Bi₄EuMg₄Yb [C2/m] was studied in PBEsol, where its volume equals 29.4 Å³ per atom.
Within LDA, BBi₂In [R3m] is found to have a volume of 25.9 Å³ per atom.